{"formula": "YAg2SbS4", "sg": "#10", "xc": "r²SCAN", "minimum yttrium–sulfur bond distance d_min [Å]": 2.74, "minimum antimony–sulfur bond distance d_min [Å]": 2.75, "minimum silver–sulfur bond distance d_min [Å]": 2.76}
{"formula": "ZrNi6Zn5", "sg": "#10", "xc": "r²SCAN", "minimum nickel–zinc bond distance d_min [Å]": 2.46, "minimum zirconium–nickel bond distance d_min [Å]": 2.59}